DFT results

PBE0 run on AlVO4 [P-421m], at 4 GPa finished: computed direct gap Eg,dir = 2.954 eV